At the v2-sregTM level, orthorhombic Ir7Fe5 (Cmmm) (remark: not the ground state) shows a net magnetization of 1.1 Bohr magnetons per atom. At the HSE06 level, a (110) slab of orthorhombic Cu2Pt3Co (Pmm2) (8.7 Å slab) shows a net magnetization of 0.5 Bohr magnetons per atom. According to PBEsol+SOC, monoclinic NiK2Cs2O4 (Cm) has a net magnetization of 0.2 Bohr magnetons per atom. According to HSE06, a (110) slab of cubic SnFeRuZr (F-43m) (11.1 Å slab) has a net magnetization of 0.4 Bohr magnetons per atom.